compound  space group  system  theory  remark  result
the aqueous oxidation of the Ge-Si bond of GeH2(OH)-SiH3 (a cluster model of SiGe) by HO2⁻  -  3 further explicit waters, etchant at 1 mol/L, multistep oxidation  B3LYP-D4/C-PCM  this method missed its lab check; ωB97M-V's barriers for Ge and SiGe are far above those from measured etch rates  Gibbs free energy rise ΔG (25 °C, between the two barrier-defining points of ωB97M-V) 36.5 kJ/mol
low-density amorphous structure of InGaZnO4 at 4.75 grams per cubic centimetre  -  In atom (with a share of the trapped electrons; neighbours O at 2.28 and 2.30 Å; nearest metal Zn at 3.39 Å; 3.65 Å from the defect) at an O vacancy holding one H (charge -1; as H on metal; the missing O was bonded to 2 In and 1 Ga; nearest metals Ga at 1.6 Å, In at 2.3 Å, Ga at 3.3 Å, In at 3.6 Å and In at 3.7 Å)  DFT (r2SCAN)  such values missed their lab check, which had only other elements; a learned potential made the glass; metals trap two of the electrons, and in HSE06 such forms are almost never as stable as charge +1  C_Q (e²qQ/h) of ¹¹⁵In 298 MHz; quadrupolar asymmetry parameter ηQ 0.14
hydroxylated α-cristobalite SiO2(101) with 4.9 single silanols per nm²  -  reaction O-Zr(C5H5)(NMe2)2* + H → O-Zr(C5H5)(NMe2)* + HNMe2 (ligand's removal by a hydrogen atom; following O-H* + ZrCp(NMe2)3 → O-Zr(C5H5)(NMe2)2* + HNMe2; the grafted Zr is bonded to one O of the surface), 1.63 nm² cell  r²SCAN+rVV10  not checked against measurements; the surface has already gained unpaired spins  activation energy from the adsorbed state 0.15 eV
[In(H2P2O7)(H2O)5]⁺ in aqueous solution  -  octahedral, singlet, ligand bound by 1 phosphoryl O, protonated at phosphoryl O ×2; ligand, in any protonation state: pyrophosphate  ωB97M-V/SMD//B3LYP-D4 with no outer waters  -  intrinsic atomic orbital (IAO) charge of the In atom 1.69 e; H2P2O7 ligand charge (IAO) -1.46 e; mean IAO partial charge on the H₂O ligands 0.15 e; partial charge on the most positive H atom from intrinsic atomic orbital analysis 0.446 e
gas-phase reaction CH2CHI → C2H2 + HI  -  -  r²SCAN+rVV10//PBE0-D3(BJ)  the same calculation in ωB97M-V missed its lab check on main-group barriers  single-step activation enthalpy at 298 K 236.2 kJ/mol
non-crystalline In-Ga oxide of metal composition In:Ga = 3:1  -  O atom (bonded to 3 In and 1 Ga; 2.71 Å from the defect) at interstitial H (charge +1; as a hydroxyl; nearest metals In at 2.5 Å, In at 2.7 Å, In at 2.7 Å, Ga at 2.8 Å and Ga at 2.9 Å)  HSE06 on r²SCAN geometries  such values missed their lab check; a learned potential made the glass; includes a lasting rearrangement of the glass  ¹⁷O C_Q -2.56 MHz
amorphous oxide with a metal composition of In:Ga:Zn = 2:1:1  -  H atom (of a hydroxyl; nearest O at 1.022 and 1.53 Å; its O has Zn at 2.04 Å (which has 4 O), In at 2.14 Å (6 O), Ga at 2.18 Å (5 O)) at interstitial H (charge +1; as a hydroxyl; nearest metals Zn at 2.4 Å, Ga at 2.5 Å, In at 2.6 Å, In at 2.7 Å and In at 2.7 Å)  LAK on r²SCAN geometries  such values missed their lab check, which had only other elements; a learned potential made the glass  ²H quadrupolar coupling constant (C_Q) 0.137 MHz; quadrupolar asymmetry parameter ηQ 0.07
NH2N/Ru(10-15)  -  -  rev-vdW-DF2  this method missed its lab check  formation energy ΔEf with respect to gaseous NH3 and H2 0.42 eV
2H-WS2 (P63/mmc) substitutionally doped with arsenic to 7.7×10²⁰ cm⁻³ (2.08% of the sulfur sites)  -  bulk layered crystal, periodic array of neutral dopants, at the undoped r2SCAN+rVV10 lattice, no spin-orbit coupling  LAK on r²SCAN+rVV10 geometries  the same calculation in HSE06 missed its lab check  optical (conductivity) effective mass of holes in the c direction (undoped host, RBA, same carrier density) 0.933 m_e; rigid-band in-plane (⊥ c) optical effective mass of the undoped host at the same hole density 0.716 m_e
Re  P63/mmc  slip by 1/3[-12-10] on (10-10)  PBEsol on r²SCAN geometries  not checked against measurements  unstable SFE with out-of-plane relaxation only 1020 mJ/m²
gas-phase silylation Ir(C2H4)2Cp + SiH4 → Ir(C2H4)2(SiH3) + CpH  -  -  ωB97M-V//ωB97X-D3(BJ)  not checked against measurements  ΔH_rxn at 298 K 128.6 kJ/mol; Gibbs free energy of reaction at 100 °C and 1 bar 112.0 kJ/mol; Gibbs free energy of reaction at 200 °C and 1 bar 107.1 kJ/mol; Gibbs free energy of reaction at 300 °C and 1 bar 102.2 kJ/mol; Gibbs free energy of reaction at 400 °C and 1 bar 97.1 kJ/mol
otherwise adsorbate-free Si0.5Ge0.5(001) 2×1 surface, epitaxially strained to Si (−2.0%)  -  reaction H* + H* → H2(g) (recombinative desorption) at neighbouring atoms of two dimers in one row (Ge-H and Ge-H), 2.36 nm² cell  RPBE//r²SCAN+rVV10  not checked against measurements; a state with two lone dangling bonds may have a lower, spin-polarized form; one random arrangement of the alloy  ΔE_rxn (separated products) 0.47 eV; surface reaction energy excluding product desorption 0.50 eV; desorption energy E_des (gaseous product) -0.03 eV